NdAlGe (space group I41md) was studied in BEEF-vdW, where its volume per atom equals 23 A^3/atom.

hP12-tungsten diboride was studied in r2SCAN+rVV10, where its heat of formation equals -0.3 eV per atom.

fluorite-type lutetium dihydride (space group Fm-3m) was studied in r2SCAN0, where its heat of formation equals -0.8 eV per atom. Experiment gives it a formation enthalpy of -208 kJ/mol, or -0.719 eV/atom.

potassium hydroxide (KOH) (space group P21/c) was studied in PBEsol, where its heat of formation equals -1.4 eV per atom. Experiment gives KOH (monoclinic, P21/m) a formation enthalpy of -424.7 kJ/mol (298.15 K).